Calculations on titanium substituting for nickel in Ni$_2$In$_3$ (space group P$\bar{3}$m1) (1 in every 12 substituted) with r²SCAN yield a lattice constant a of 4.424 Å, a lattice constant c of 5.323 Å, a mean distance from the doped site to its 11 nearest neighbours of 2.800 Å and a change in volume per atom of 2.555 %.

With r²SCAN, we obtain for arsenic substituting for germanium in V$_7$Ge (space group Pm$\bar{3}$) (1 in every 4 substituted) a lattice constant a of 4.738 Å, a mean distance from the doped site to its 12 nearest neighbours of 2.656 Å and a change in volume per atom of -0.103 %.